First-principles data

Crystal  Case  Functional  Remark  Result
Si(100)-(2×1) with two Cl atoms per dimer, one at each end  F atom (bonded to Si of the surface; 1.4 Å below the adsorbate-free surface's top heavy atom) of reacted SF4 (split into F2S (with no bond to the surface) and 2 × F (on Si)), coverage 0.85 per nm²  r2SCAN ΔSCF on r2SCAN+rVV10 geometries  not checked against measurements; other products may be lower  F 1s core-level shift vs. the mean of the 4 F atoms bonded to S in gas-phase SF4 -2.37 eV; initial-state F 1s core-level shift vs. F bonded to S in gas-phase SF4, averaged over 4 such atoms -0.10 eV; final-state effect on the F 1s BE shift, referenced to F bonded to S in the gas-phase SF4 molecule (average of 4 such atoms) -2.27 eV
bare cubic TaN(100), distorted  F atom (bonded to C; one of 2 alike) of intact adsorbed CHF3, coverage 0.65 per nm²  r2SCAN ΔSCF on r2SCAN+rVV10 geometries  not checked against measurements; the thin slab distorts; the surface is metastable, as it has a lower form; the slab is probably too thin, so it may be 0.4 eV off; the hole is probably overscreened in this small cell  F 1s BE shift (after adding the work function of the surface without adsorbates, reference: F attached to C in CHF3 vapor) -1.23 eV; electronic relaxation part of the work-function-corrected fluorine 1s XPS shift vs. F attached to C in CHF3 vapour (Φ of the adsorbate-free surface added) -1.93 eV
bare monoclinic HfO2(-111)  F atom (bonded to C; F-C 1.37 Å) of intact adsorbed hexafluorobutadiene, coverage 0.76 per nm²  HSE06 ΔSCF on r2SCAN+rVV10 geometries  not checked against measurements; at best metastable, as a reacted form is lower  F 1s core-electron binding energy shift (ΔCEBE) from F attached to C by a bond of 1.31 Å in gaseous C4F6 -3.43 eV
4H-carborundum  complex of a F interstitial defect and Ti on the Si site, 4H polytype, charge +1, on the Si site with 4 C at 1.88 to 1.89 Å, atom: F with 1 C at 1.45 Å and 1 Ti at 1.86 Å, part of the defect  r2SCAN ΔSCF  such values missed their lab check, which had only other elements  F 1s binding energy minus that of fluorine substituting for carbon in charge state +1 -0.31 eV; initial-state component of the F 1s XPS chemical shift, referenced to fluorine substituting for carbon in the +1 charge state -0.20 eV; core-hole screening contribution to the F 1s binding-energy shift with respect to substitutional F_C with charge +1 -0.11 eV
clean (100) surface of MgO  F atom (in C5HF6O2; bonded to C; one of 6 alike) of reacted hexafluoroacetylacetone (enol) (split into C5HF6O2 (on Mg) and H (on O)), coverage 0.71 per nm²  HSE06 ΔSCF on r2SCAN+rVV10 geometries  not checked against measurements; other products may be lower  F 1s binding energy shift with respect to F bonded to C in Hhfac vapor, average of 6 like atoms -1.50 eV
clean (110) surface of RuAl  F atom (bonded to C; one of 6 alike) of intact adsorbed hexafluorobutadiene, coverage 1.00 per nm²  PBEsol ΔSCF on r2SCAN+rVV10 geometries  not checked against measurements; at best metastable, as a reacted form is lower  ΔE_B(F 1s) + Φ(adsorbate-free surface), relative to the average over 6 F bonded to C in gaseous C4F6 -3.64 eV
Ge(100)-(2×1), with one OH and one H on each dimer, and every OH on the same side of the row  F atom (bonded to Ge of the surface; one of 2 alike) of reacted F2 (split into 2 × F (on Ge)), coverage 0.78 per nm²  HSE06 ΔSCF on r2SCAN+rVV10 geometries  not checked against measurements; other products may be lower  F 1s BE shift (reference: F attached to F in F2 vapor) -7.65 eV
uncovered (110) face of tantalum  F atom (in F4W; bonded to W) of reacted WF6 (split into F4W (on Ta) and 2 × F (on Ta)), coverage 0.81 per nm²  PBEsol ΔSCF on r2SCAN+rVV10 geometries  not checked against measurements; other products may be lower  F 1s BE shift (after adding the work function of the surface without adsorbates, reference: F attached to W in WF6 vapor) -3.99 eV